DFT results

monoclinic Ge₇As₆ (C2/m, monoclinic); DFT (r2SCAN); bulk modulus: 16 GPa
NdAgCl4 (P3); r²SCAN+rVV10; bulk modulus: 56 GPa
RbNi12CuZn9Sb2 (Pmm2); DFT (r2SCAN); bulk modulus: 87 GPa
Ni3Pt8Cu (P-3m1); DFT (r2SCAN); bulk modulus: 234 GPa